{"compound": "otherwise H-terminated Si(001)-(2×1) with rebonded SB steps", "system": "reaction SiCl2(g) → SiCl2* (addition to dangling bonds; the Si atom bridges the two sites) at two neighbouring rebonded atoms at a step's foot (bare Si and bare Si), 4.73 nm² cell", "method": "HSE06-D3(BJ)//r2SCAN+rVV10", "remark": "not checked against measurements; one of the step's bonds has already formed", "adsorption energy prior to reaction, negative for binding [eV]": -1.98}
{"compound": "α-cristobalite SiO2(101) with an F coverage of 4.9 nm⁻²", "system": "ligand transfer F* + Si(CH3)3(NMe2) → NMe2* + SiF(CH3)3, which hands NMe2 to a top Si atom (originally bonded to 3 O and 1 F), 1.63 nm² cell", "method": "ωB97M-V//r2SCAN+rVV10", "remark": "not checked against measurements", "pre-reaction adsorption energy, negative for a bound state [eV]": -0.64, "reaction energy from the separated reactants to the separated products [eV]": -0.46, "ΔE from separated reactants to adsorbed products, prior to desorption [eV]": -0.90, "product desorption energy [eV]": 0.44}